| Compound | Symmetry | Functional | Result |
|---|---|---|---|
| TiPd12Cu3 | P4/mmm, no. 123 | r2SCAN meta-GGA | titanium 3d occupation number per atom 2.6; centroid of the occupied Ti 3d PDOS (EF = 0) -2.65 eV; palladium 4d occupation number per atom 9.3; centroid of the occupied Pd 4d PDOS (EF = 0) -2.77 eV; copper 3d occupation number per atom 9.8; centroid of the occupied Cu 3d PDOS (EF = 0) -2.05 eV |
| Pt2AgIn4 | R-3m | r2SCAN meta-GGA | platinum 5d occupation number per atom 9.1; centroid of the occupied Pt 5d PDOS (EF = 0) -3.38 eV; silver 4d occupation number per atom 9.8; centroid of the occupied Ag 4d PDOS (EF = 0) -4.86 eV; indium 5s occupation number per atom 1.2; centroid of the occupied In 5s PDOS (EF = 0) -5.49 eV |
| Ra2InSbO6 | Fm-3m, no. 225 | r2SCAN meta-GGA | indium 5s occupation number per atom 0.5; DOS-weighted average of E − E_VBM over occupied In 5s states -5.61 eV; indium 5p occupation number per atom 0.8; DOS-weighted average of E − E_VBM over occupied In 5p states -3.87 eV; antimony 5s occupation number per atom 0.7; DOS-weighted average of E − E_VBM over occupied Sb 5s states -7.65 eV |
| Sc4NiPd | F-43m | r2SCAN meta-GGA | scandium 3d occupation number per atom 1.9; centroid of the occupied Sc 3d PDOS (EF = 0) -1.32 eV; nickel 3d occupation number per atom 8.9; centroid of the occupied Ni 3d PDOS (EF = 0) -2.18 eV; palladium 4d occupation number per atom 9.3; centroid of the occupied Pd 4d PDOS (EF = 0) -3.34 eV |
| RuV2Te6 | C2/c, no. 15 | r2SCAN+rVV10 | ruthenium 4d occupation number per atom 7.5; centroid of the occupied Ru 4d PDOS (EF = 0) -2.47 eV; vanadium 3d occupation number per atom 3.9; centroid of the occupied V 3d PDOS (EF = 0) -1.63 eV; tellurium 5s occupation number per atom 1.8; centroid of the occupied Te 5s PDOS (EF = 0) -11.46 eV |
| Pt2GaSn | Pnma | r2SCAN meta-GGA | tin 5s occupation number per atom 1.4; centroid of the occupied Sn 5s PDOS (EF = 0) -7.70 eV; tin 5p occupation number per atom 2.4; centroid of the occupied Sn 5p PDOS (EF = 0) -3.98 eV |
| BaHgIn3 | I4mm, no. 107 | r2SCAN meta-GGA | indium 5p occupation number per atom 2.4; centroid of the occupied In 5p PDOS (EF = 0) -2.76 eV |
| NaLiCaBr4 | Imma, no. 74 | r2SCAN+rVV10 | bromine 4p occupation number per atom 5.7; DOS-weighted average of E − E_VBM over occupied Br 4p states -1.17 eV |
| Ca2Pt2Zn15 | R-3m, no. 166 | r2SCAN meta-GGA | platinum 5d occupation number per atom 9.4; centroid of the occupied Pt 5d PDOS (EF = 0) -3.28 eV; zinc 3d occupation number per atom 10; centroid of the occupied Zn 3d PDOS (EF = 0) -7.74 eV |
| La2Fe3Ge5 | C2/m, no. 12 | r2SCAN meta-GGA | lanthanum 5d occupation number per atom 2.4; centroid of the occupied La 5d PDOS (EF = 0) -2.87 eV; lanthanum 4f occupation number per atom 0.2; centroid of the occupied La 4f PDOS (EF = 0) -1.75 eV; iron 3d occupation number per atom 6.8; centroid of the occupied Fe 3d PDOS (EF = 0) -2.42 eV |
| La6PtAg5 | Cmmm, no. 65 | r2SCAN meta-GGA | silver 4d occupation number per atom 9.7; centroid of the occupied Ag 4d PDOS (EF = 0) -5.08 eV |
| NiRhZn6 | Fmmm | r2SCAN meta-GGA | nickel 3d occupation number per atom 9.1; centroid of the occupied Ni 3d PDOS (EF = 0) -1.66 eV; rhodium 4d occupation number per atom 8.9; centroid of the occupied Rh 4d PDOS (EF = 0) -2.45 eV; zinc 3d occupation number per atom 10; centroid of the occupied Zn 3d PDOS (EF = 0) -7.76 eV |
| KCu2VCl8 | P-1, no. 2 | r2SCAN+rVV10 | chlorine 3p occupation number per atom 5.5; DOS-weighted average of E − E_VBM over occupied Cl 3p states -3.19 eV |
| BaPtO3 (barium platinate) | C2/m, no. 12 | r2SCAN meta-GGA | barium 5p occupation number per atom 5.9; DOS-weighted average of E − E_VBM over occupied Ba 5p states -11.85 eV; platinum 5d occupation number per atom 7.7; DOS-weighted average of E − E_VBM over occupied Pt 5d states -3.96 eV; oxygen 2p occupation number per atom 5.0; DOS-weighted average of E − E_VBM over occupied O 2p states -3.40 eV |
| Cu2BeGeSe4 | I-42m, no. 121 | r2SCAN meta-GGA | copper 3d occupation number per atom 9.8; centroid of the occupied Cu 3d PDOS (EF = 0) -2.24 eV; germanium 4s occupation number per atom 1.4; centroid of the occupied Ge 4s PDOS (EF = 0) -10.16 eV; germanium 4p occupation number per atom 2.2; selenium 4p occupation number per atom 4.6 |
| BaSr2Pt | Cc, no. 9 | r2SCAN meta-GGA | barium 5p occupation number per atom 6.0; centroid of the occupied Ba 5p PDOS (EF = 0) -14.28 eV; platinum 5d occupation number per atom 9.6; centroid of the occupied Pt 5d PDOS (EF = 0) -2.95 eV |